C2H5 adsorbed on Mo(110) precovered with 8.9 Cl per nm², 1.12 nm² cell by rev-vdW-DF2 => shortest C–Mo bond length between adsorbate and surface 2.34 Å, shortest H–Mo bond length between adsorbate and surface 2.12 Å, longest intra-adsorbate C-H bond length 1.13 Å, C–C bond length in the adsorbate 1.54 Å
protonolysis channel of the gas-phase HfCl₄ + (CH₃)₃CNH₂ reaction leading to Hf((CH₃)₃CNH)Cl₃ + HCl by transition-state theory with Eckart tunneling on PW6B95-D3(BJ)//ωB97X-D3(BJ) (remark: the same calculation in ωB97M-V missed its lab check on rates) => base-10 logarithm of the limiting high-pressure rate constant k∞ in cm³ molecule⁻¹ s⁻¹ at 100 °C -22.2, base-10 logarithm of the limiting high-pressure rate constant k∞ in cm³ molecule⁻¹ s⁻¹ at 200 °C -20.7, base-10 logarithm of the limiting high-pressure rate constant k∞ in cm³ molecule⁻¹ s⁻¹ at 300 °C -19.6, base-10 logarithm of the limiting high-pressure rate constant k∞ in cm³ molecule⁻¹ s⁻¹ at 400 °C -18.8
trinickel silicide [Pm3̄m, no. 221], substitutional Sc on the Ni site by RPBE on r2SCAN geometries (remark: not checked against measurements) => dissolution energy of Sc with elemental bulk Sc and Ni as reference states 0.34 eV
BaSnO3 [Pm-3m], cubic perovskite structure, in tension along [111], other stresses relaxed by RPBE (remark: past the first instability in r2SCAN) => true stress σ at a tensile strain of 27.5% 28.3 GPa, true stress σ at a tensile strain of 30% 28.8 GPa, true stress σ at a tensile strain of 32.5% 28.7 GPa, true stress σ at a tensile strain of 35% 28.2 GPa, true stress σ at a tensile strain of 37.5% 28.0 GPa
a-La₂O₃/a-HfO₂ interface with a nearby oxygen vacancy, 3.5 Å deep in the a-La₂O₃ layer measured from interface 1, bonded to 4 La by r2SCAN (remark: one site in one model; the glass itself may hold the carrier; a lower electronic state wasn't relaxed; the defect moves or rebonds away from this site; includes a wider rearrangement of the stack; not converged with the cell's size; a lower structure may be missing; the same calculation in HSE06 missed its lab check) => (+2/0) charge transition level above the a-La₂O₃ VBM 3.72 eV
HfO2 [Pca21], interstitial O next to interstitial O, charge +1, spin 1/2, about C1 symmetry by PBEsol on HSE06 geometries (remark: this charge is never the stable one; the electron may be partly the host's own) => net unpaired spin on all hafnium atoms combined 0.00 electrons, net unpaired spin on all oxygen atoms combined 1.00 electrons
CHCHCCHCHCHO on the (100) surface of rhodium by rev-vdW-DF2 (remark: this method missed its lab check) => formation energy relative to CH₄(g), H₂O(g) and H₂(g) 4.91 eV
sapphire (alumina), Ni interstitial, charge -1, spin 1/2, about C1 symmetry, nucleus: Ni with 3 O at 1.97 to 2.22 Å and 4 Al at 2.18 to 2.28 Å, part of the defect and with the most spin by DD-PBE0 on HSE06 geometries (remark: not checked against measurements; this charge is never the stable one) => nuclear quadrupole coupling constant e²qQ/h of ⁶¹Ni 26.0 MHz
(0001) face of AlN with three quarters of its outermost aluminum atoms bound to OH and the remainder to H₂O, Si atom (bonded to 4 Cl, and to O of the surface) of intact adsorbed SiCl4, adsorbed at an areal density of 1.00/nm² by HSE06 ΔSCF on r2SCAN+rVV10 geometries (remark: its lab check passed, but had no case like this; the slab has an unscreened polarization field; the surface is metastable, as it has a lower form; partly dissociated, with a bond stretched by over 18%; the slab's own field lowers the top's lines by roughly 0.55 eV against the substrate's; a bond of the surface opens) => binding energy Eb of the silicon 2p3/2 level with respect to the vacuum level of the surface without adsorbates (calibrated to one measured line) 108.09 eV
HCl* dissociation to Cl* + H* on Cl-precovered (9.1 nm⁻²) Si-terminated NbSi₂(101̄2), lateral cell area: 1.53 nm² by rev-vdW-DF2 (remark: not checked against measurements; the surface itself rearranges; the layer rearranges into a lower form than its reference; the layer rearranges into a higher form than its reference, and a lower one may exist; the layer has a lower arrangement that the search missed; the search may have missed a lower arrangement of the layer; may include a further rebuilding of the surface) => reaction energy relative to isolated adsorbed species, without coadsorbate interactions -1.11 eV
short-circuited TiN(111)/Al₀.₆₇Sc₀.₃₃N(0001)/TiN(111) capacitor with a wurtzite film and Ti-terminated electrodes, 8 cation planes thick, ordered alloy with zigzag chains of the rarer cation, rock-salt TiN strained to fit the film, single domain, with 1/3 O added for each outermost cation at its top interface by LDA on r2SCAN+rVV10 geometries (remark: not checked against measurements; the electrode is strained by up to 5.6%; an interface reacted; sensitive to spin; carriers spilled into the film in r2SCAN+rVV10, so barriers and fields reflect a pinned band edge, not the interface; such voltages were far off in lab checks, mostly with the wrong sign) => built-in voltage (ΦBn,top − ΦBn,bottom)/q at D = 0 -0.48 V
4H-polytype SiC(0001) with every topmost Si atom bearing one OH, ordered monolayer of the silanetriol C2H8O3Si (O-H* + R-Si(OH)3 → O-Si(OH)2R* + H2O, R = ethyl) by optB88-vdW on rev-vdW-DF2 geometries (remark: this kind of calculation missed its lab check; on the hexagonally stacked one of this polytype's two terraces; the silanes aren't cross-linked) => grafting density giving the lowest per-molecule energy (of 3.49, 4.07 and 4.88) 3.49 molecules/nm²
V_O near the interface of amorphous SiO₂ deposited on monolayer MoS₂, 6.5 Å from interface 2 on the amorphous SiO₂ side, site bound to 2 Si, Fermi energy at the valence band edge of the MoS₂ monolayer, chemical potential from molecular O₂ by r2SCAN+rVV10 (remark: one site in one model; includes a wider rearrangement of the stack; not checked against measurements) => formation energy, charge state +2 7.36 eV
WC [P-6m2], randomly placed Ru atoms on W sites, 11.8 per 100 lattice sites, or 24% of the W sites by PBEsol => typical spacing from one ruthenium atom to the closest other ruthenium atom 2.83 Å, typical separation of Ru from its nearest W neighbour 2.80 Å, typical separation of Ru from its nearest C neighbour 2.16 Å, typical spacing from one tungsten atom to the closest other tungsten atom 2.81 Å, typical separation of W from its nearest C neighbour 2.16 Å, typical spacing from one carbon atom to the closest other carbon atom 2.80 Å
Al₇ScN₈ [Cm, no. 8], substitutional Nb on the Al site, ordered alloy, Wyckoff position 2a, coordinated by 4 N at an average distance of 1.91 Å by HSE06 => no-phonon line energy for hole trapping by the defect in charge state +1 2.83 eV, relaxation energy E_rel (hole capture, initial charge +1) 0.77 eV, avg. phonon energy (h⁺ capture at q = +1) 90 meV, Huang–Rhys factor S (lower bound, hole capture, q = +1) 8.6, classical hole capture barrier (q = +1) 1.39 eV, PL peak position for radiative hole capture by the +1 charge state 2.06 eV
(101) surface of α-cristobalite SiO₂ bearing 2.4 trimethylsiloxy and 2.4 OH groups per square nanometer, surface C atom (bonded to 3 H, and to C of the adsorbate; 1.3 Å below the adsorbate-free surface's top heavy atom) beside reacted trifluoroacetylacetone (enol) (turned into C6H8F3O2 (with CH3 from the slab, on Si)), adsorbed at an areal density of 0.61/nm² by PBEsol ΔSCF on r2SCAN+rVV10 geometries (remark: its lab check passed, but had no case like this; one of several forms of this termination; other products may be lower) => binding energy Eb of the carbon 1s level with respect to the vacuum level of the surface without adsorbates (calibrated to one measured line) 289.31 eV